When Ni3HF5 (space group Pmn21) is calculated with r2SCAN+U, the magnetic moment per atom is 0.00 μB per atom.

When Ag7Tl3Te4 (space group Pm, #6) is calculated with DFT (PBE), the magnetic moment per atom is 0.00 μB per atom.

When potassium hexabromotellurate (K2TeBr6) (space group P21/c, #14) is calculated with DFT (PBE), the magnetic moment per atom is 0.00 μB per atom.

When SrCoNi4 (space group Cmmm, #65) is calculated with r2SCAN meta-GGA, the magnetic moment per atom is 0.65 μB per atom.

When MnSbO4 (space group I41md) is calculated with r2SCAN+rVV10, the magnetic moment per atom is 0.67 μB per atom.

When silver hexafluorosilicate (Ag2SiF6) (space group Fm-3m, #225) is calculated with HSE06 hybrid DFT, the magnetic moment per atom is 0.00 μB per atom.

When Ni2O3 (space group R-3) is calculated with r2SCAN+U, the magnetic moment per atom is 0.40 μB per atom.

We ran r2SCAN meta-GGA on BaLuO2Cl (space group Cmcm, #63) and found that its magnetic moment per atom is 0.00 μB per atom.

When cryolite-type Na3CuF6 (space group P21/c, #14) is calculated with r2SCAN meta-GGA (remark: the magnetic order is undecided), the magnetic moment per atom is 0.20 μB per atom.

When LuHfReNi (space group F-43m, #216) is calculated with r2SCAN meta-GGA, the magnetic moment per atom is 0.06 μB per atom.

When CsK2Cd3P3 (space group P-62m, #189) is calculated with r2SCAN meta-GGA, the magnetic moment per atom is 0.00 μB per atom.

We ran r2SCAN meta-GGA on CsLi2YO3 (space group P63mc, #186) and found that its magnetic moment per atom is 0.00 μB per atom.

We ran r2SCAN+U on FeV3O8 (space group Cm) and found that its magnetic moment per atom is 0.00 μB per atom.

We ran r2SCAN+U on CaCuMn2O6 (space group Cmmm, #65) and found that its magnetic moment per atom is 0.50 μB per atom.

When stannite CuZn2GaS4 is calculated with r2SCAN meta-GGA, the magnetic moment per atom is 0.00 μB per atom.

When indium(I) tetrafluoroborate (InBF4) (space group I41/amd, #141) is calculated with r2SCAN+rVV10, the magnetic moment per atom is 0.00 μB per atom.

We ran r2SCAN+D4 on arsenic pentachloride (AsCl5) (space group P-43m, #215) and found that its magnetic moment per atom is 0.00 μB per atom.

When LiCAF (LiCaAlF6) (space group P312, #149) is calculated with HSE06 hybrid DFT, the magnetic moment per atom is 0.00 μB per atom.

We ran r2SCAN+D4 on ZrO2 (space group P-3m1) and found that its magnetic moment per atom is 0.00 μB per atom.

We ran r2SCAN meta-GGA on strontium orthosilicate (Sr2SiO4) (space group P-3m1, #164) and found that its magnetic moment per atom is 0.00 μB per atom.

When arsenic trisulfide (As2S3) (space group C2, #5) is calculated with r2SCAN+rVV10, the magnetic moment per atom is 0.00 μB per atom.

We ran r2SCAN meta-GGA on Mn2FeO4 (space group Fd-3m, #227) and found that its magnetic moment per atom is 0.57 μB per atom. When Mn2FeO4 (spinel) is measured, the saturation moment per atom is 0.221 μB.

When Na4Ni3Sb2O10 (space group C2/m, #12) is calculated with r2SCAN+U (remark: the magnetic order is undecided), the magnetic moment per atom is 0.32 μB per atom.

When K2MnVO5 (space group Ima2, #46) is calculated with r2SCAN+U, the magnetic moment per atom is 0.00 μB per atom.

We ran r2SCAN meta-GGA on Ca2CuFeO3Se (space group P4/nmm) and found that its magnetic moment per atom is 0.00 μB per atom.

We ran HSE06 hybrid DFT on K2PoO3 (space group P31m) and found that its magnetic moment per atom is 0.00 μB per atom.

When CsFeWO5 (space group P31, #144) is calculated with r2SCAN+rVV10, the magnetic moment per atom is 0.00 μB per atom.

When Ti4Ni5Sb4 (space group P-43m) is calculated with r2SCAN meta-GGA, the magnetic moment per atom is 0.00 μB per atom.

We ran DFT (PBE) on Na2TlBi (space group Fm-3m, #225) and found that its magnetic moment per atom is 0.00 μB per atom.

When AgPbSbSe3 (space group Cm, #8) is calculated with r2SCAN+rVV10, the magnetic moment per atom is 0.00 μB per atom.

We ran r2SCAN meta-GGA on YMnIn (space group Amm2, #38) and found that its magnetic moment per atom is 0.34 μB per atom.

When CaCdO2 (space group P63/mmc, #194) is calculated with r2SCANh, the magnetic moment per atom is 0.00 μB per atom.